First-principles data

Task: estimate the r2SCAN result for an excess B atom in non-crystalline Cu50Ta50 (largest-void insertion with ionic relaxation, mean of the per-site values) (remark: a learned potential made the glass).
Answer: q_Bader(B) at the lowest-barrier saddle point -0.98 e, volume enclosed by the zero-flux surfaces around B at the lowest-barrier hop's saddle point 10.3 Å³, B magmom at the transition state of the easiest hop 0 μB and minimum B–neighbour separation at the saddle point of the most facile hop 2.03 angstrom

Q: What does r²SCAN+rVV10 give for the band of the antisymmetric Hf-N stretch of N bonded to two C and Hf (mixed with the rock of CH3 bonded to N; symmetric N-C stretch of CH3 bonded to N; one mode per cell) at the reacting site after the step Ge-O-H* + Hf(NMe2)4 → Ge-O-Hf(NMe2)3* + HNMe2 (earlier: GeCl4 binds at O-H and loses Cl as HCl, then H2O replaces the grafted group's Cl with OH, releasing HCl (three times)) on α-cristobalite SiO2(101) slab bearing 4.9 single silanols (≡Si-OH) per square nanometer of surface (cell area 1.6 nm²) (remark: such values missed their lab check in r2SCAN+rVV10; the product may have lower forms)?
A: The harmonic wavenumber is 539 cm⁻¹ and the harmonic wavenumber ν̃ of the deuterated analogue (D instead of H) is 483 cm⁻¹.

Task: estimate the RPBE//rev-vdW-DF2 result for the reaction SiH2I2* → SiH2I* + I* on Si-terminated IrSi(011) (axes b < a < c) precovered with 4.4 PF3 per nm² (surface cell area 1.57 nm²) (remark: not checked against measurements; an adsorbed state may be short-lived).
Answer: reaction energy at infinite separation of the adsorbed species 0.94 eV

Task: estimate the LAK on r²SCAN geometries result for a metal with a share of the trapped electrons at an O vacancy holding one H (charge -1; with two electrons trapped on metals) in amorphous In-Ga-Zn-O (In:Ga:Zn = 2:1:3) (remark: such values missed their lab check; a learned potential made the glass; most sites may ionize in a larger cell; some sites aren't minima in HSE06; some sites include a lasting rearrangement of the glass; most sites are probably less stable than at charge +1).
Answer: mean absolute ⁶⁷Zn quadrupolar coupling constant C_Q over 10 sites where that atom is Zn 22.4 MHz, smallest absolute ⁶⁷Zn quadrupole coupling constant C_Q among 10 sites occupied by Zn 13.0 MHz, unsigned ⁶⁷Zn QCC (C_Q), max. over 10 Zn sites 39.2 MHz and ⁶⁷Zn C_Q magnitude std. dev. (1σ, 10 Zn sites) 8.3 MHz